{"compound": "interstitial F at the coincidence interface of B20 CoSi(001) with Ti-terminated TiN(111)", "system": "solute coverage 1 atom per 1.15 nm², 6:15 coincidence cell, 0° rotation, TiN strained 1.5% and -2.4%", "method": "r²SCAN", "remark": "not checked against measurements; an idealized interface, with no sites tried inside the TiN; may not be fully relaxed; the host has moments that may be an artifact; the interface was relaxed in a higher electronic state", "interstitial segregation energy from bulk CoSi at the lowest-energy segregation site (negative if exothermic) [eV]": -4.84}
{"compound": "interstitial N at the coincidence interface of B20 CoSi(001) with O-terminated α-quartz SiO2(0001)", "system": "solute coverage 1 atom per 1.54 nm², 8:7 coincidence cell, 0° rotation, SiO2 strained 2.9% and 1.8%", "method": "r²SCAN", "remark": "not checked against measurements; an idealized interface, with no sites tried inside the SiO2; the partner has distorted; the host has moments that may be an artifact; the interface was relaxed in a higher electronic state", "interstitial segregation energy from bulk CoSi at the lowest-energy segregation site (negative if exothermic) [eV]": -3.45}